Calculated properties

| Crystal | Case | Method | Remark | Result |
|---|---|---|---|---|
| N vacancy with added F near the interface of pseudomorphic Al0.25Ga0.75N on GaN(0001) | Al₀.₂₅Ga₀.₇₅N/GaN interface 1, gallium-polar (0001) orientation of the GaN, 1.6 Å into the GaN | HISS | one site in one model; a metastable level in HSE06; the same calculation in HSE06 missed its lab check | transition level above valence band of GaN (+2/+1) 3.38 eV; transition level above valence band of GaN (+1/0) 2.94 eV |
| an N dangling bond (backed by three Ga) near the interface of Al2O3 on GaN(0001) | 1.2 Å into the GaN from interface 2, the N face, (000-1), of GaN against Al2O3 | DFT-HSE06 | one site in one model; this method failed its lab check on Si and SiC | transition level above valence band of GaN (0/-1) 1.28 eV; transition level below conduction band of GaN (0/-1) 1.93 eV; transition level above valence band of amorphous Al2O3 (0/-1) 2.73 eV; transition level below conduction band of amorphous Al2O3 (0/-1) 2.71 eV |
| nitrogen vacancy near the SiO₂/GaN(11̄00) interface | 6.2 Å into the GaN from interface 2, site bonded to 4 Ga | TASK | one site in one model; one charge is only metastable; the same calculation in HSE06 missed its lab check | transition level above valence band of GaN (+3/+1) -0.07 eV; transition level above valence band of GaN (+2/+1) -0.14 eV |
| H_i at the Si₃N₄/GaN interface for both polarities of GaN | 0.0 Å into the amorphous Si3N4 from interface 2, the N face, (000-1), of GaN against Si3N4, bonded to 1 N at charge +1, bonded to 1 N at charge -1 | DFT-HSE06 | one site in one model; a metastable level; the H stays a proton, with its electrons on the stack's own atoms; this method missed its lab check | transition level above valence band of GaN (0/-1) 0.73 eV; transition level below conduction band of GaN (0/-1) 2.48 eV; transition level above valence band of amorphous Si3N4 (0/-1) 0.44 eV; transition level below conduction band of amorphous Si3N4 (0/-1) 4.00 eV |
| Ga vacancy near the pseudomorphic Al₀.₅Ga₀.₅N/GaN(0001) interface | 6.0 Å inside Al₀.₅Ga₀.₅N, measured from interface 2 with the N-polar (0001̄) face of GaN, bonded to 4 N | TASK | one site in one model; one charge is only metastable; the defect moves or rebonds away from this site; includes a wider rearrangement of the stack; not converged with the cell's size; the same calculation in HSE06 missed its lab check | transition level above valence band of GaN (+4/+3) -0.77 eV |